Q: What does DFT-r2SCAN give for Al1 Ni2 Zn1 (space group P4/mmm)?
A: The plasma energy is 6.3 eV, the root mean square Fermi speed is 0.61 ×10⁶ m/s, the states of both spins at Fermi level is 0.49 per eV per atom, the electron phonon coupling lambda is 0.27, the transport electron phonon coupling is 0.31 and the phonon energy below which half of the transport coupling lies is 16 meV.

Q: What does DFT-PBEsol give for CoPd2Pt5 (space group I4/mmm)?
A: The plasma energy (carriers by spin, each) is 2.4 eV, the states at Fermi level (carriers by spin, each) is 0.81 per eV per atom, the electron phonon coupling lambda (carriers by spin, each) is 0.34 and the transport electron phonon coupling (carriers by spin, each) is 0.36.

Q: What does DFT-PBEsol give for Al1 Co5 (space group Cmmm)?
A: The plasma energy (carriers by spin, majority) is 3.6 eV, the states at Fermi level (carriers by spin, majority) is 0.24 per eV per atom, the electron phonon coupling lambda (carriers by spin, majority) is 0.12, the transport electron phonon coupling (carriers by spin, majority) is 0.13, the plasma energy (carriers by spin, minority) is 2.6 eV and the states at Fermi level (carriers by spin, minority) is 1.15 per eV per atom.

Q: What does PBEsol with spin–orbit coupling give for Cu1 La1 Sb2 (space group P4/nmm)?
A: The plasma energy is 4.5 eV, the root mean square Fermi speed is 0.77 ×10⁶ m/s, the states of both spins at Fermi level is 0.31 per eV per atom, the electron phonon coupling lambda is 0.37, the transport electron phonon coupling is 0.47 and the phonon energy below which half of the transport coupling lies is 12 meV.

Q: What does DFT-r2SCAN give for RhGe4 (space group P3121)?
A: The plasma energy (a) is 2.0 eV and the plasma energy (c) is 3.0 eV.

Q: What does DFT-r2SCAN give for Li3Al2 (space group R-3m)?
A: The plasma energy (a) is 5.4 eV and the plasma energy (c) is 5.2 eV.

Q: What does DFT-r2SCAN give for CaMgGa (space group P-62m)?
A: The plasma energy is 4.1 eV, the root mean square Fermi speed is 0.52 ×10⁶ m/s, the states of both spins at Fermi level is 0.59 per eV per atom, the electron phonon coupling lambda is 0.36, the transport electron phonon coupling is 0.40 and the phonon energy below which half of the transport coupling lies is 14 meV.

Q: What does DFT-PBEsol give for anti-ThCr2Si2-type Gd2BiO2?
A: The plasma energy (carriers by spin, each) is 3.1 eV, the states at Fermi level (carriers by spin, each) is 0.069 per eV per atom, the electron phonon coupling lambda (carriers by spin, each) is 0.60 and the transport electron phonon coupling (carriers by spin, each) is 0.93.

Q: What does DFT-r2SCAN give for In1 N1 Zr3 (space group Cmcm)?
A: The plasma energy (a) is 5.0 eV, the plasma energy (b) is 2.1 eV and the plasma energy (c) is 2.9 eV.

Task: estimate the DFT-r2SCAN result for As1 La5 Te4 (space group I4/mmm).
Answer: plasma energy (a) 4.2 eV and plasma energy (c) 3.1 eV

Q: What does DFT-r2SCAN give for Zr2N (space group P42/mnm)?
A: The plasma energy is 4.0 eV, the root mean square Fermi speed is 0.48 ×10⁶ m/s, the states of both spins at Fermi level is 0.43 per eV per atom, the electron phonon coupling lambda is 0.41, the transport electron phonon coupling is 0.43 and the phonon energy below which half of the transport coupling lies is 24 meV.

Q: What does DFT-r2SCAN give for KAu5 (space group P6/mmm)?
A: The plasma energy is 5.6 eV, the root mean square Fermi speed is 1.07 ×10⁶ m/s, the states of both spins at Fermi level is 0.22 per eV per atom, the electron phonon coupling lambda is 0.31, the transport electron phonon coupling is 0.29 and the phonon energy below which half of the transport coupling lies is 6.8 meV.